splitting of Si(OSiH3)2(CH3)–OSiH3 (a cluster mimicking low-k organosilica) at the Si–O bond by OH⁻ under aqueous conditions, 1 M etchant, 3 more waters treated explicitly, associative channel by PBE0-D3(BJ)/SMD//B3LYP-D4 (remark: this method missed its lab check) => Gibbs free energy of association of the separated reactants into the reactant complex at 25 °C 44.7 kJ mol⁻¹, Gibbs free energy of the first transition state (Si-O bond formation) relative to the separated reactants at 25 °C 65.1 kJ mol⁻¹, free energy of the adduct intermediate relative to the isolated reactants at 25 °C 33.5 kJ mol⁻¹, G_rel(TS2) at 25 °C (Si–O bond rupture, isolated reactants = 0) 48.4 kJ mol⁻¹, Gibbs free energy change from the separated reactants to the product complex at 25 °C -4.1 kJ mol⁻¹
aqueous cleavage of the Ge-S bond of Ge(OH)3-SGeH3 (a cluster model of sulfur-passivated germanium) by HF with H3O⁺, reactants plus 3 explicit H2O, preformed etchant complex conc. 1 M, associative mechanism by PBE0-D3(BJ)/SMD//B3LYP-D4 (remark: this method missed its lab check) => Gibbs free energy of association of the separated reactants into the reactant complex at 25 °C 11.7 kJ mol⁻¹, Gibbs free energy of the first intermediate (adduct) relative to the separated reactants at 25 °C 47.3 kJ mol⁻¹, ΔG(separated reactants → TS2) at 25 °C (H transfer) 66.4 kJ mol⁻¹, ΔG(IM2) relative to isolated reactants (adduct, T = 25 °C) 57.1 kJ mol⁻¹, Gibbs free energy change from the separated reactants to the product complex at 25 °C 40.9 kJ mol⁻¹
hydrolytic cleavage of the Ge-Ge bond of Ge(GeH3)(OH)2-GeH3 in liquid water (cluster model for Ge), associative route in pure H₂O, 3 explicit waters in addition to the reactants by LC-ωPBE-D3(BJ)/SMD//B3LYP-D4 (remark: this method missed its lab check) => Gibbs free energy of association of the separated reactants into the reactant complex at 25 °C 8.0 kJ mol⁻¹, Gibbs free energy of the first intermediate (adduct) relative to the separated reactants at 25 °C 108.4 kJ mol⁻¹, ΔG(TS2, Ge–Ge cleavage) vs. separated reactants at 25 °C 149.9 kJ mol⁻¹, ΔG(IM2) relative to isolated reactants (bond cleaved, new group on central atom, T = 25 °C) 144.7 kJ mol⁻¹, Gibbs free energy change from the separated reactants to the product complex at 25 °C 5.5 kJ mol⁻¹
oxidation of the Ge–Si bond in GeH2(SiH3)-SiH3 (a cluster model of SiGe) by aqueous H2O2 in the presence of H3O⁺, 3 additional explicit water molecules, 1 M preassociated etchant, single-step oxidation by ωB97M-V/C-PCM//B3LYP-D4 (remark: this method missed its lab check) => Gibbs free energy of association of the separated reactants into the reactant complex at 25 °C 37.0 kJ mol⁻¹, Gibbs free energy change from the separated reactants to the product complex at 25 °C -404.0 kJ mol⁻¹
the aqueous cleavage of the Si-C bond of Si(CH2SiH3)(OH)2-CH2SiH3 (a cluster model of SiC or SiCO) by water (helped by H2PO4⁻), 3 further explicit waters, etchant at 1 mol/L, dissociative path by PBE0-D3(BJ)/SMD//B3LYP-D4 (remark: this method missed its lab check) => Gibbs free energy of association of the separated reactants into the reactant complex at 25 °C 5.3 kJ mol⁻¹, Gibbs energy of the first transition state relative to the separated reactants (Si-C breaks and 2 H transfers, 25 °C) 141.1 kJ/mol, ΔG(intermediate) vs. separated reactants (bond broken, site left vacant, 25 °C) 103.0 kJ mol⁻¹, Gibbs free energy change from the separated reactants to the product complex at 25 °C -73.1 kJ mol⁻¹
Si(SiH3)2(OH)-SiH3 + H2O (aqueous Si–Si cleavage assisted by H2NCH2CH2NH2, Si cluster model), 1 M etchant, 3 more waters treated explicitly, associative channel by ωB97M-V/SMD//B3LYP-D4 (remark: this method missed its lab check) => Gibbs free energy of association of the separated reactants into the reactant complex at 25 °C 5.5 kJ mol⁻¹, G(TS1) − G(separated reactants) for Si–O bond formation with H transfer at 25 °C 40.5 kJ mol⁻¹, Gibbs free energy of the first intermediate (adduct) relative to the separated reactants at 25 °C 29.7 kJ mol⁻¹, ΔG(separated reactants → TS2) at 25 °C (H transfer with Si–Si bond breaking) 44.7 kJ mol⁻¹, ΔG(IM2) relative to isolated reactants (bond cleaved, new group on central atom, T = 25 °C) 22.5 kJ mol⁻¹, free energy of the H-transfer transition state TS3 relative to the isolated reactants at 25 °C 34.0 kJ mol⁻¹
splitting of the Si–N linkage of Si(OSiH3)2(OH)-NHSiH3 (a molecular model of silicon oxynitride) by the HF2⁻ anion in aqueous media, 1 M etchant, 3 more waters treated explicitly, associative channel by ωB97M-V/SMD//B3LYP-D4 (remark: this method missed its lab check) => Gibbs free energy of association of the separated reactants into the reactant complex at 25 °C 17.9 kJ mol⁻¹, Gibbs free energy of the first transition state (Si-F bond formation) relative to the separated reactants at 25 °C 55.4 kJ mol⁻¹, free energy of the adduct intermediate relative to the isolated reactants at 25 °C 7.3 kJ mol⁻¹, G_rel(TS2) at 25 °C (Si–N bond rupture, isolated reactants = 0) 10.1 kJ mol⁻¹, Gibbs free energy change from the separated reactants to the product complex at 25 °C -13.5 kJ mol⁻¹
the aqueous cleavage of the Ge-H bond of GeH(GeH3)2-H (a cluster model of germanium) by water (helped by ethylenediamine), 3 further explicit waters, etchant at 1 mol/L, associative path by ωB97M-V/SMD//B3LYP-D4 (remark: this method missed its lab check) => Gibbs free energy of association of the separated reactants into the reactant complex at 25 °C 23.3 kJ mol⁻¹, Gibbs free energy of the first transition state (Ge-O bond formation) relative to the separated reactants at 25 °C 130.3 kJ mol⁻¹, Gibbs free energy of the first intermediate (adduct) relative to the separated reactants at 25 °C 127.1 kJ mol⁻¹, ΔG(IM2) relative to isolated reactants (bond cleaved, new group on central atom, T = 25 °C) 140.1 kJ mol⁻¹, Gibbs free energy change from the separated reactants to the product complex at 25 °C 26.3 kJ mol⁻¹
the aqueous oxidation of the Ge-Si bond of Ge(SiH3)(OH)2-SiH3 (a cluster model of SiGe) by HO2⁻, 2 further explicit waters, etchant at 1 mol/L, multistep oxidation by LC-ωPBE-D3(BJ)/SMD//B3LYP-D4 (remark: this method missed its lab check) => Gibbs free energy of association of the separated reactants into the reactant complex at 25 °C 23.6 kJ mol⁻¹, Gibbs free energy of the first transition state (Ge-O bond formation) relative to the separated reactants at 25 °C 28.6 kJ mol⁻¹, Gibbs free energy of the first intermediate (adduct) relative to the separated reactants at 25 °C 26.2 kJ mol⁻¹, Gibbs energy of the second transition state relative to the separated reactants (Si-O forms and Ge-O breaks, 25 °C) 41.8 kJ/mol, Gibbs energy of the second intermediate relative to the separated reactants (with the bond whole, 25 °C) 19.5 kJ/mol, Gibbs free energy of TS3 (Ge-Si bond cleavage) relative to the separated reactants at 25 °C 51.3 kJ mol⁻¹
aqueous cleavage of the Si-O bond of Si(CH3)3-OSi(OH)3 (a cluster model of a silylated oxide or low-k film) by acetic acid, 1 M etchant, 3 more waters treated explicitly, associative channel by ωB97M-V/SMD//B3LYP-D4 (remark: this method missed its lab check) => Gibbs free energy of association of the separated reactants into the reactant complex at 25 °C 13.7 kJ mol⁻¹, Gibbs free energy of the first transition state (Si-O bond formation and 2 H transfers) relative to the separated reactants at 25 °C 117.5 kJ mol⁻¹, free energy of the adduct intermediate relative to the isolated reactants at 25 °C 111.7 kJ mol⁻¹, Gibbs free energy of TS2 (Si–O bond cleavage with H transfer) relative to the separated reactants at 25 °C 113.4 kJ mol⁻¹, Gibbs free energy change from the separated reactants to the product complex at 25 °C 39.3 kJ mol⁻¹
the aqueous cleavage of the Sn-O bond of Sn(OH)3-OSn(OH)3 (a cluster model of SnO2) by F⁻, 2 further explicit waters, etchant at 1 mol/L, a path on which the metal first binds the new group by r2SCAN-D4/SMD//B3LYP-D4 (remark: this method missed its lab check; includes the metal's uptake of water; the metal may hold too few waters; forms with a further bridge, which can be much lower, were left out) => Gibbs free energy of association of the separated reactants into the reactant complex at 25 °C -72.2 kJ mol⁻¹, G(TS1) − G(separated reactants) for Sn–F bond formation with H transfer at 25 °C -62.9 kJ mol⁻¹, Gibbs energy with respect to the infinitely separated reactants of the intermediate with the bond intact and a new group other than water coordinated to the metal at 25 °C -120.1 kJ mol⁻¹, G_rel(TS2) at 25 °C (Sn–O bond rupture, isolated reactants = 0) -75.7 kJ mol⁻¹, Gibbs free energy change from the separated reactants to the product complex at 25 °C -86.1 kJ mol⁻¹
the aqueous oxidation of the Si-Ge bond of SiH(GeH3)(OH)-GeH3 (a cluster model of SiGe) by HO2⁻, 3 further explicit waters, etchant at 1 mol/L, multistep oxidation by r2SCAN-D4/SMD//B3LYP-D4 (remark: this method missed its lab check) => Gibbs free energy of association of the separated reactants into the reactant complex at 25 °C -18.9 kJ mol⁻¹, Gibbs free energy of the first transition state (Si-O bond formation) relative to the separated reactants at 25 °C 18.7 kJ mol⁻¹, free energy of the adduct intermediate relative to the isolated reactants at 25 °C -8.8 kJ mol⁻¹, ΔG(isolated reactants → TS2) at 25 °C (Ge-O formation, Si-Ge and O-O cleavage and H transfer in TS2) -19.1 kJ mol⁻¹, Gibbs free energy change from the separated reactants to the product complex at 25 °C -454.1 kJ mol⁻¹